Formula  System  Functional  Remark  Result
bare Cu(111)  reaction C4H7O2* → C3H7* + CO2 at a full inhibitor layer of butanoic acid (bound by nPrCOOH → C4H7O2* + ½ H2; 6.1 per nm²), 1.48 nm² cell  transition-state theory on r2SCAN+rVV10  this method missed its lab check on layers' densities and losses; with estimated vibrations  Arrhenius parameter Ea for the forward rate constant at 250 °C 2.75 eV; log10 of the forward pre-exponential factor (in s⁻¹) at 250 °C 13.2; 250 °C rate constant in the forward direction, as log10(k/s⁻¹) -13.3; base-10 logarithm of the reverse rate coefficient in s⁻¹ at 250 °C 8.5
hydroxylated (0001) face of hexagonal wurtzite ZnO with OH in bridging positions at 5.6 groups per nm²  reaction C4H9S* → C4H8 + SH* at a full inhibitor layer of butanethiol (bound by BuSH + OH* → C4H9S* + H2O; 5.5 per nm²), lateral cell area: 1.44 nm²  transition-state theory on ωB97M-V//r2SCAN+rVV10  r2SCAN+rVV10 missed its lab check on layers' densities and losses; the polar slab has an unscreened field  Arrhenius parameter Ea for the forward rate constant at 250 °C 2.89 eV; 250 °C rate constant in the forward direction, as log10(k/s⁻¹) -13.7; base-10 logarithm of the reverse rate coefficient in s⁻¹ at 250 °C -7.8; Arrhenius-form activation energy for release of the gaseous product from the surface at 250 °C 0.40 eV; log10 k in s⁻¹ for the product desorption step at 250 °C 12.1
distorted cubic TaN(100), bare  reaction C4H12NSi* → CH3* + C3H9NSi* at a full inhibitor layer of bis(dimethylamino)dimethylsilane (bound by SiMe2(NMe2)2 → SiC4H12N* + C2H6N*; 1.3 per nm²), lateral cell area: 1.54 nm²  transition-state theory on r2SCAN+rVV10  this method missed its lab check on layers' densities and losses; a structure isn't fully relaxed; its electronic state is in doubt; the ideal slab's distortion is peculiar to this cell; with estimated vibrations  Arrhenius parameter Ea for the forward rate constant at 250 °C 1.52 eV; log10 of the forward pre-exponential factor (in s⁻¹) at 250 °C 12.8; 250 °C rate constant in the forward direction, as log10(k/s⁻¹) -1.8; log10(r_fwd / s⁻¹) per site at 250 °C, reverse reaction neglected -1.8
Ru(0001) (clean surface)  reaction C3H8ClSi* → CH2* + C2H6ClSi* at a full inhibitor layer of chlorotrimethylsilane (bound by SiMe3Cl → SiC3H8Cl* + ½ H2; 2.5 per nm²), lateral cell area: 1.57 nm²  transition-state theory on optB88-vdW//r2SCAN+rVV10  r2SCAN+rVV10 missed its lab check on layers' densities and losses; some of the layer's molecules broke further as it was packed; with estimated vibrations  Arrhenius parameter Ea for the forward rate constant at 250 °C 0.05 eV; 250 °C rate constant in the forward direction, as log10(k/s⁻¹) 11.9; log10(r_fwd / s⁻¹) per site at 250 °C, reverse reaction neglected 11.8